Computed values

* orthorhombic C₂N₂H₅Cl (No. 36), two-dimensional crystal, 2-layer: TASK (remark: doubtful) IP 7.90 eV
* rhombohedral FeNi₄ (No. 166): PBEsol density of states within about 0.4 eV of the Fermi energy 1.315 states/eV per atom, spin polarization around the Fermi energy -50.12 %, largest on-site spin moment 2.420 μB
* MoAl4 (Cm), Zn substituting for Al (site 1 of 7), 1 in 24: r2SCAN unit-cell parameter a 5.247 Å, b lattice parameter 17.68 Å, cell length c 5.185 Å, average distance from the dopant site to its 13 nearest neighbors 2.895 Å, volume change per atom -0.048 %
* Ti2As (P31m), Mo substituting for Ti (11-fold site), 1 in 18: OFR2 (remark: doubtful: it includes the strain energy of another functional's geometry) substitution energy E_sub 1.39 eV